Crystal & Space group & System & Functional & Remark & Result \\
\hline
AlRh & Pm-3m, cubic & Ag diffusing by the vacancy mechanism, on Al's site, paired with a vacancy of Al & r2SCAN & this method missed its lab check & activation energy of diffusion at a fixed vacancy concentration 2.70 eV \\
Si$_{4}$O$_{5}$N$_{2}$/Si(001) & - & O atom (bonded to 2 Si at 1.62 to 1.67 Å with an angle of 129°; 1.9 Å from the defect's centre; 5.2 Å into the amorphous Si4O5N2 from the other interface) at a Si dangling bond (backed by two N and one O) with added F (charge 0; 4.1 Å into the amorphous Si4O5N2 from the interface) in a stack & r2SCAN ΔSCF on HSE06 geometries & atoms' shifts narrowly missed their lab check; one small model of the interface & O 1s CLS vs. the same atom with the defect absent 0.30 eV \\
isolated Ru adatom on one Zn layer pseudomorphic with Cu(100) & - & - & RPBE & not checked against measurements; the adatom is metastable, as it's lower once it enters or rearranges the surface; the adatom is partly embedded, or the surface buckles under it; probably depends on the cell's size; functionals disagree on its spin; the added element's arrangement is assumed & E$_{a}$ (exchange mechanism, adatom with surface atom) 0.422 eV \\
single carbon atom on a perfect, unsupported monolayer of hexagonal BN & - & - & rev-vdW-DF2 on r2SCAN+rVV10 geometries & r2SCAN+rVV10 missed the one such barrier measured; bonds of the sheet break open; partly strain, at r2SCAN+rVV10's lattice constant & energy of the membrane-crossing transition state relative to the separated atom and sheet 0.46 eV \\
dissociation of adsorbed H$_{2}$O to adsorbed OH and H on Ir(111) with 3.1 preadsorbed acetylacetonate ligands per nm² & - & 1.61 nm² cell, acac: acetylacetonate & harmonic transition-state theory on RPBE//rev-vdW-DF2 & the layer rearranges into a lower form than its reference; the layer has a lower arrangement that the search missed; the barrier may be too high, as the path starts above the reactants' lowest state; counts from the reactant's rearranged layer; the top may be too high, as its layer is in a higher form than the reactant's; the search may have missed a lower arrangement of the layer & log10 of the forward rate constant in s⁻¹ at 200 °C 3.5; log10 of the forward rate constant in s⁻¹ at 300 °C 5.3; log10 of the forward rate constant in s⁻¹ at 400 °C 6.6 \\
fifth transition state in the aqueous cleavage of the Si-N bond of SiF3-NHCH3 (a cluster model of SiCN) by H3PO4 & - & 3 further explicit waters, etchant at 1 mol/L, associative path; at this point: Si-N breaks & ωB97M-V/SMD//B3LYP-D4 & - & IAO-derived charge of the silicon center 2.02 e; leaving N atom charge (IAO) -0.70 e \\
amorphous indium-gallium oxide (1:5 In:Ga) & - & O atom (bonded to 3 Ga; 3.79 Å from the defect) at an O vacancy (charge +2; the missing O was bonded to 3 Ga; nearest metals Ga at 2.1 Å, Ga at 2.4 Å, Ga at 3.0 Å, Ga at 3.1 Å and Ga at 3.6 Å) & HSE06 on r2SCAN geometries & such values missed their lab check; a learned potential made the glass; includes a lasting rearrangement of the glass & ¹⁷O C_Q 5.21 MHz \\
IrSi & Pnma, orthorhombic & bound Br–vacancy pair, with the vacancy on the Si site, & r2SCAN & not checked against measurements; the lowest interstitial has a host atom off its site, which may take a high barrier to reach; the small cell strains the interstitial, raising its energy & log10 of the vacancy concentration per host atom required to trap 50% of the Br at 100 °C -71.3; log10 of the vacancy concentration per host atom required to trap 50% of the Br at 400 °C -39.3; log10 of the vacancy concentration per host atom required to trap 50% of the Br at 800 °C -24.5 \\
Si(110) with a single hydrogen atom chemisorbed on each first-layer silicon atom & - & etch step (*Si)(*SiH)2Si(NH2) + HF(g) → (*Si)(*SiH)SiF(NH2) + *SiH2 (HF breaking the Si-Si chain bond), 1.25 nm² cell & transition-state theory on HSE06-D3(BJ)//r2SCAN+rVV10 with a ωB97M-V cluster correction & r2SCAN+rVV10 missed its lab check on barriers & log10 of the elementary-step rate per free surface site in s⁻¹ from the gas at p = 1 Torr and T = 25 °C -25.3; log10 of the elementary-step rate per free surface site in s⁻¹ from the gas at p = 1 Torr and T = 250 °C -13.4; log10 of the elementary-step rate per free surface site in s⁻¹ from the gas at p = 1 Torr and T = 600 °C -7.0; log₁₀ of the surface reaction rate constant k (s⁻¹) from the adsorbed state at 25 °C -22.3; log₁₀ of the surface reaction rate constant k (s⁻¹) from the adsorbed state at 250 °C -7.4; log₁₀ of the surface reaction rate constant k (s⁻¹) from the adsorbed state at 600 °C 0.5 \\
a-In–Ga–Zn–O with cation ratio In:Ga:Zn = 1:1:2 & - & Zn atom (neighbours O at 1.99, 2.00 and 2.01 Å; H at 1.60 Å; nearest metal Zn at 2.66 Å; 1.6 Å from the defect) at interstitial H (charge -1; as H on metal; nearest metals Zn at 1.6 Å, Zn at 1.9 Å, Ga at 2.5 Å, Zn at 2.6 Å and Ga at 3.0 Å) & r2SCAN ΔSCF & not checked against measurements; a learned potential made the glass; usually not the lowest form at this charge; without the cell's charged background, about 0.2 eV higher per unit of positive charge & ΔE$_{B}$(Zn 2p) with respect to the pristine-film Zn average 0.03 eV \\
theta-Al2O3 & C2/m & N on O's site, on the O site with 3 Al neighbours at a mean 1.83 Å, net spin 0 μB at charge +3 and 1 μB at charge +2 & HISS & it has rearranged away from the named sites; the same atoms are lower as another defect; this method missed its lab check & E(3+/2+) - E$_{VBM}$ 0.99 eV; E$_{CBM}$ - E(3+/2+) 6.85 eV \\
rock salt MgO & - & Al incorporated on the Mg sublattice adjacent to H at an interstitial site, charge +1, spin 1/2, about Cs symmetry, nucleus: O with 1 Al at 1.89 Å, 1 H at 1.98 Å and 5 Mg at 2.07 to 2.43 Å, 1.98 Å from the atom with the most spin & r2SCAN on HSE06 geometries & this charge is never the stable one & electric quadrupole interaction constant eQV_zz/h of O-17 -1.46 MHz; Voronoi atomic spin population ρ 0.100 electrons \\